Simulation summary

| Crystal | Space group | Theory | Result |
|---|---|---|---|
| Zr<sub>3</sub>ZnC | Cmcm | r2SCAN | PDOS(E<sub>F</sub>) of zirconium 4d orbitals per eV per atom of Zr 0.86; PDOS(E<sub>F</sub>) of zinc 3d orbitals per eV per atom of Zn 0.023; PDOS(E<sub>F</sub>) of carbon 2p orbitals per eV per atom of C 0.070 |
| Y<sub>5</sub>ScAl<sub>4</sub> | P4/mmm | r2SCAN | g(E<sub>F</sub>) 0.38 per eV per atom |